DFT results

rhombohedral CsPa3As4 (space group R-3m, rhombohedral); PBE; net magnetic moment μ: 0.0 Bohr magnetons per atom
alpha-CuGaO2; r2SCAN; net magnetic moment μ: 0.0 Bohr magnetons per atom
cubic HfTa (space group Pm-3m, cubic); PBE; net magnetic moment μ: 0.0 Bohr magnetons per atom
Heusler Fe2VAl; r2SCAN; net magnetic moment μ: 0.0 Bohr magnetons per atom
orthorhombic CsCl3 (space group Pnma, orthorhombic); r2SCAN+rVV10; net magnetic moment μ: 0.0 Bohr magnetons per atom
tetragonal TiRu2Ge2 (space group P4/mmm, tetragonal); r2SCAN; net magnetic moment μ: 0.0 Bohr magnetons per atom
tetragonal TaSiAs (space group P4/nmm, tetragonal); r2SCAN+rVV10; net magnetic moment μ: 0.0 Bohr magnetons per atom
cubic Ba2IrAu (space group Fm-3m, cubic); PBE; net magnetic moment μ: 0.0 Bohr magnetons per atom
BaAlBO4 (space group P63); r2SCAN; net magnetic moment μ: 0.0 Bohr magnetons per atom
cubic TbAl3 (space group Pm-3m, cubic); r2SCAN (remark: 4f moments left out); net magnetic moment μ: 0.0 Bohr magnetons per atom
tetragonal ThCuAs2 (space group P4/nmm, tetragonal); r2SCAN; net magnetic moment μ: 0.0 Bohr magnetons per atom
MgRh2Ge (space group Fm-3m); PBEsol; net magnetic moment μ: 0.0 Bohr magnetons per atom
cubic SrPd (space group Pm-3m, cubic); PBE; net magnetic moment μ: 0.0 Bohr magnetons per atom
tetragonal CsLiIr4Si4 (space group P4/mmm, tetragonal); PBE; net magnetic moment μ: 0.0 Bohr magnetons per atom
orthorhombic MoTcP (space group Pnma, orthorhombic); r2SCAN; net magnetic moment μ: 0.0 Bohr magnetons per atom
β-SnWO4; PBE0; net magnetic moment μ: 0.0 Bohr magnetons per atom